Calculated properties

Task: estimate the r2SCAN result for orthorhombic ordered Sc0.25Al0.75N (Amm2).
Answer: maximum directional lattice thermal conductivity at 300 K from the Boltzmann transport equation with r2SCAN 117.52 W/(m·K)